crystal; space group; case; method; remark; result
intermetallic Pt2Sn3; P21/m; -; HSE06; -; density of states within about 0.2 eV of the Fermi energy 0.263 states/eV per atom
intermetallic TaCu2; Immm; -; LDA; doubtful; density of states within about 0.2 eV of the Fermi energy 0.379 states/eV per atom
TaGe; F-43m; -; WC; -; "density of states within about 0.2 eV of the Fermi energy 0.832 states/eV per atom; mean magnitude of the group velocity on the Fermi surface 3.829 10⁵ m/s"
1T-NbSe2; P-3m1; -; r2SCAN+rVV10; -; "density of states within about 0.2 eV of the Fermi energy 0.607 states/eV per atom; mean magnitude of the group velocity on the Fermi surface 4.513 10⁵ m/s"
B2 ruthenium monoaluminide; Pm-3m; under +4.5% shear between [001] and [110]; HSE06; -; "density of states within about 0.2 eV of the Fermi energy 0.627 states/eV per atom; mean magnitude of the group velocity on the Fermi surface 6.653 10⁵ m/s; strain-induced change in total energy 12.11 meV/atom; shearing stress 6.337 GPa"
magnesium gold antimonide MgAuSb; P63/mmc; -; HSE06; -; density of states within about 0.2 eV of the Fermi energy 0.162 states/eV per atom
intermetallic Ni7Ag2; P-62m; lattice parameters set to Ni7Cu2 values; r²SCAN; -; "density of states within about 0.2 eV of the Fermi energy 1.052 states/eV per atom; spin polarisation near the Fermi level -74.47 %; largest on-site spin moment 0.810 Bohr magnetons"
Sn4SiC5; R3m; on the lattice of Ge4SiC5; rev-vdW-DF2; -; density of states within about 0.2 eV of the Fermi energy 0.249 states/eV per atom